formula & symmetry & theory & energy of mixing from Sc and Mg in the P63/mmc structure [meV/atom] \\
\hline
hexagonal Sc$_7$Mg & P$\bar{6}$m2 & LDA & 27.76 \\